| formula | case | theory | remark | ⁷¹Ga quadrupolar coupling constant C_Q [MHz] |
|---|---|---|---|---|
| a-InGaZnO4 (low density, 5.53 g/cc) | Ga atom (bonded to 4 O at 1.84 to 1.86 Å), quenched sample no. 4, free of defects | HSE06 on r2SCAN geometries | such values missed their lab check; a learned potential made the glass | 8.0 |